Ta3Pb (P4/mmm)
functional: r2SCAN meta-GGA
density of states within about 0.2 eV of the Fermi level: 0.519 states/eV per atom
mean Fermi velocity: 4.261 10⁵ m/s

Ti3ZnO (P6_3/mmc, #194)
functional: r2SCAN meta-GGA
density of states within about 0.2 eV of the Fermi level: 0.857 states/eV per atom

HfNbO4 (I-4m2, #119), at 16 GPa
functional: GGA-PBEsol
density of states within about 0.2 eV of the Fermi level: 0.517 states/eV per atom
Drude plasma energy (mean over directions): 3.284 eV
Drude plasma energy (in the basal plane): 3.717 eV
Drude plasma energy (along c): 2.174 eV
resistivity times mean free path, ρλ (mean over directions): 15.10 10⁻¹⁶ Ω m²
resistivity times mean free path, ρλ (in the basal plane): 13.37 10⁻¹⁶ Ω m²

RuNiCu (P4mm, #99), on the lattice of CoNiCu
functional: PBEsol+SOC
density of states within about 0.2 eV of the Fermi level: 1.086 states/eV per atom

BaIr (R-3m, #166)
functional: BEEF-vdW
density of states within about 0.2 eV of the Fermi level: 1.481 states/eV per atom
mean Fermi velocity: 2.461 10⁵ m/s
Drude plasma energy (mean over directions): 2.742 eV
Drude plasma energy (in the basal plane): 3.177 eV
resistivity times mean free path, ρλ (mean over directions): 18.87 10⁻¹⁶ Ω m²
resistivity times mean free path, ρλ (in the basal plane): 13.45 10⁻¹⁶ Ω m²

In2Au3Sb5 (R3m, #160)
functional: GGA-PBEsol
density of states within about 0.2 eV of the Fermi level: 0.593 states/eV per atom

CaIrGaSi (R3m, #160)
functional: DFT-LDA
density of states within about 0.2 eV of the Fermi level: 0.507 states/eV per atom
mean Fermi velocity: 5.954 10⁵ m/s

RuRh4Al5 (P4/mmm, #123), on the lattice of RuCo4Al5
functional: r2SCAN meta-GGA
density of states within about 0.2 eV of the Fermi level: 0.194 states/eV per atom